| Compound | Symmetry | Functional | Mixing energy relative to MnGaGe and MnZnGe in the I4/mmm structure [meV atom⁻¹] | Isotropic Poisson ratio (VRH) | Polycrystalline P-wave velocity [km s⁻¹] | Transverse wave speed c_T in a polycrystalline solid [km s⁻¹] | Debye temperature derived from elastic moduli [K] |
|---|---|---|---|---|---|---|---|
| Mn4Zn3GaGe4 | Amm2, orthorhombic | DFT-PBEsol | -3.365 | 0.281 | 5.256 | 2.899 | 396.9 |